With r²SCAN+DMFT at 600 K, paramagnetic, we obtain for Ca2RhIrO6 [C2/m] a mass enhancement m*/m from DFT+DMFT of 1.01, a largest equal-time local moment ⟨m_z²⟩^(1/2) from dynamical mean-field theory (DMFT) of 1.09 μB, a largest screened local moment along one axis from paramagnetic DMFT of 0.00 μB and a DMFT spectral gap in the paramagnetic state of 0.0 eV.
Calculations on Rh2O3(II)-type aluminum oxide with r²SCANh yield a net magnetic moment μ of 0.00 μB/atom.
With r²SCAN+DMFT at 600 K with a fixed double counting, we obtain for SmTiGe [I4/mmm] (remark: 4f levels left out) a magnetic-ion PDOS normalized to the total DOS at the poorer DMFT gap edge (0 when the gap is absent or determined by a wide band) of 0.00 %.
With GW (G0W0 from HSE06), we obtain for Ge₂PbPr₂S₈ [Cc, No. 9] (remark: 4f levels left out) a calculated electronic band gap of 3.63 eV.
With DD-r²SCANH with spin-orbit coupling, we obtain for Ga₂GeSe [I4̄2d, No. 122] a calculated electronic band gap of 1.21 eV.
With r2SCAN, we obtain for a (101̄1)-oriented surface of GaHfNi [P6̄2m, No. 189] (spin polarisation off) a surface formation energy of 2.11 J/m².
With rev-vdW-DF2, we obtain for orthorhombic germanium monosulfide a volumetric mass density of 4.16 g/cm^3 and a decomposition energy (negative if stable) of -82 meV/atom. Measurements on it find a density of 4.2 g/cm³ (orthorhombic, B16 type).
Calculations on AlAsO4 [I-4] with r²SCAN+rVV10 yield an E_f of -2.18 eV atom⁻¹. In experiments on AlAsO4 (P3121), the formation enthalpy is -1431.1 kJ/mol (298.15 K).
Calculations on F₆SnZr [P2/c, No. 13] with the RPA on formation and cohesion (on r²SCAN's orbitals) yield a RPA atomization energy per atom of 4.99 eV atom⁻¹.
With r2SCAN, we obtain for Ba₂O₈P₂Sr [R3̄m, No. 166] an E_f of -3.15 eV atom⁻¹.
Calculations on a (010)-oriented surface of CuNi₃O₄ [Cmmm, No. 65] with r²SCAN+U yield a surface formation energy of 0.90 J/m².
With r2SCAN, we obtain for Cu₄MnS₄ [I4̄2m, No. 121] a net magnetic moment μ of 0.33 μB/atom.
With r2SCAN, we obtain for Al₁₂Fe₇ [P1̄, No. 2] a calculated electronic band gap of 0.00 eV.
With r2SCAN, we obtain for iridium monosilicide [Pm3̄m, No. 221] a volumetric mass density of 13.78 g/cm^3, a decomposition energy (negative if stable) of 502 meV/atom, a cohesive energy of 6.12 eV atom⁻¹ and a total DOS at the Fermi energy of 0.47 per eV per atom. Measurements on IrSi (Pnma) find a density of 13.065 g/cm³ (X-ray).
Calculations on BCo₃LaSi [P6/mmm, No. 191] with r2SCAN yield a modulus of rigidity of 68.8 GPa and an elastic modulus of 182 GPa.
Calculations on the (212) surface of ZrMoN2 [Pnma] with r2SCAN yield a surface formation energy of 2.18 J/m².